Computed values

r2SCAN+rVV10 gives FrPbI3 in Cmcm (temperature: 200) a lattice thermal conductivity along c at 200 K by the Boltzmann equation in r2SCAN of 0.95 W/(m K).